First-principles data

vdW-DF2 gives TMA/ZrN(100) (clean surface) (coverage 0.73 × 10¹⁴ cm⁻², molecular state) a closest bonding distance of adsorbate Al to surface N of 1.97 Å.